crystal; space group; case; method; ρ(300 K) for 8 nm × 8 nm wire [μΩ cm]
SnBi3Sb6; R3m; -; GGA-PBEsol; 48.3
CdAuPd2; P4/mmm, No. 123; -; GGA-PBEsol; 16.8
SnPd3Mg6; P4/mmm, No. 123; -; GGA-PBEsol; 16.6
Ti3Sc2YB12; P6/mmm, No. 191; -; GGA-PBEsol; 16.9
CoGe; P-62m, No. 189; -; GGA-PBEsol; 4.0
Be3Ni2Si; R-3m, No. 166; -; GGA-PBEsol; 19.6
CaAg6; I4/mmm; -; GGA-PBEsol; 18.2
beta-brass (ZnCu); -; -; GGA-PBEsol; 11.8
Zr2CH2; P-3m1, No. 164; -; GGA-PBEsol; 31.9
Sc2CdC; P4/nmm; -; GGA-PBEsol; 43.7
Cu2Y; Imma, No. 74; -; GGA-PBEsol; 27.5
Sc4AsSe3; P63/mmc, No. 194; -; GGA-PBEsol; 38.6
BeNbZr2B5; P3m1, No. 156; -; GGA-PBEsol; 36.6
Sc3ZrN4; Pm-3m; -; GGA-PBEsol; 23.5
ScMgAu2; Fm-3m; -; GGA-PBEsol; 18.3
AlPa2Ge5; P4/mmm, No. 123; -; GGA-PBEsol; 17.5
BeTi3B5; P-62m, No. 189; -; GGA-PBEsol; 20.0
MnP-type NiSi; Pnma, No. 62; -; GGA-PBEsol; 16.7
Zr3C2N; P-3m1, No. 164; -; GGA-PBEsol; 27.6
Pt8Pd2As3Se5; P1, No. 1; -; GGA-PBEsol; 66.5
ScO; Fm-3m; -; GGA-PBEsol; 30.9
ZnBe4Ni; F-43m, No. 216; -; GGA-PBEsol; 35.6
Al9InNi6Tb2; P6/mmm, No. 191; -; GGA-PBEsol; 13.1
V2Mo3; R-3m; spin-orbit: if heavy; r²SCAN; 16.4